rev-vdW-DF2//r2SCAN+rVV10 predicts that the reaction HfCl2* + F* + SiCl4(g) → HfCl3* + SiFCl3(g) at a top Hf atom (originally bonded to 6 F) on amorphous form of HfOF<sub>2</sub> (A = 1.39 nm² per surface cell) (remark: not checked against measurements; one site of one small amorphous model) has a reaction energy of the ligand's uptake of -0.16 eV.
RPBE//r2SCAN+rVV10 gives the reaction Si* + F* + HNMe2(g) → Si(NMe2)* + HF(g) at a top Si atom (originally bonded to 3 O and 1 F) on F-covered amorphous SiO<sub>2</sub> (4.1 F atoms/nm²) (A = 1.45 nm² per surface cell) (remark: not checked against measurements; a state may be metastable; one patch of a glass that a learned potential made) a reaction energy of the ligand's uptake of 0.91 eV.
ωB97M-V//r2SCAN+rVV10 gives the reaction Al* + F* + Al(CH3)3(g) → Al(CH3)* + AlF(CH3)2(g) at the added Al atom (originally bonded to 5 F) on α-AlF<sub>3</sub>(01-12) carrying one AlF<sub>3</sub> adspecies (A = 1.92 nm² per surface cell) (remark: not checked against measurements) a reaction energy of the ligand's uptake of -0.34 eV.
r2SCAN+rVV10 predicts that the reaction HfH2* + F* + H2(g) → HfH3* + HF(g) at a top Hf atom (originally bonded to 6 F) on HfF<sub>4</sub>(100) surface (A = 1.52 nm² per surface cell) (remark: not checked against measurements) has a reaction energy of the ligand's uptake of 2.26 eV.
HSE06-D3(BJ)//r2SCAN+rVV10 predicts that the reaction Ti(acac)2* + Hacac(g) → Ti(acac)3* + H* (on O) at a top Ti atom (originally bonded to 5 O) on bare anatase TiO2(101) (1.55 nm² cell) (remark: not checked against measurements; a state may be metastable; crowded by its periodic images) has a reaction energy of the ligand's uptake of -0.57 eV.
HSE06-D3(BJ)//r2SCAN+rVV10 predicts that the reaction Ga(HCOO)2* + HCOOH(g) → Ga(HCOO)3* + H* (on O) at a top Ga atom (originally bonded to 3 O) on unmodified β-Ga<sub>2</sub>O<sub>3</sub>(010) surface (A = 1.37 nm² per surface cell) (remark: not checked against measurements; a state may be metastable; the surface is metastable, as it has a lower form) has a reaction energy of the ligand's uptake of -1.96 eV.
r2SCAN+rVV10 gives the reaction Mg(NH3)* + NH3(g) → Mg(NH3)2* at a top Mg atom (originally bonded to 5 F) on MgF<sub>2</sub>(110) surface (A = 1.58 nm² per surface cell) (remark: not checked against measurements; a state may be metastable) a reaction energy of the ligand's uptake of -0.10 eV.
RPBE//r2SCAN+rVV10 predicts that the reaction In* + CH3OH(g) → In(OCH3)* + H* (on O) at a top In atom (originally bonded to 5 O) on bare bixbyite In2O3(111) (1.78 nm² cell) (remark: not checked against measurements; a state may be metastable) has a reaction energy of the ligand's uptake of 0.04 eV.